Sc5AsSe4 [Immm], neutral As-on-Se antisite (site 1 of 2), 30-atom cell by DFT (r2SCAN) → near-Fermi-level density of states (DOS, window half-width ≈ 0.4 eV) 0.526 states/eV per atom